{"compound": "amorphous InGaZnO4 (cooled at 270 K/ps)", "system": "Ga atom (bonded to 5 O at 1.86 to 2.18 Å), defect-free, quenched sample 7", "method": "r2SCAN with semicore states", "remark": "such values missed their lab check; a learned potential made the glass", "⁷¹Ga QCC (C_Q) [MHz]": -17.9}
{"compound": "amorphous phase of In-Ga-Zn-O with 2:1:1 cation stoichiometry", "system": "Ga atom (with a share of the trapped electrons; neighbours O at 1.82, 1.83 and 1.91 Å; nearest metal Ga at 2.48 Å; 3.33 Å from the defect) at an O vacancy holding one H (charge -1; as H on metal; the missing O was bonded to 1 In, 1 Ga and 1 Zn; nearest metals Zn at 1.9 Å, In at 2.2 Å, Ga at 2.4 Å, Ga at 3.0 Å and Ga at 3.4 Å)", "method": "r2SCAN meta-GGA", "remark": "such values missed their lab check; a learned potential made the glass; metals trap two of the electrons, and in HSE06 such forms are almost never as stable as charge +1; includes a lasting rearrangement of the glass; the sign means little, as η is near 1", "⁷¹Ga QCC (C_Q) [MHz]": -15.6, "quadrupolar asymmetry parameter η_Q": 0.83}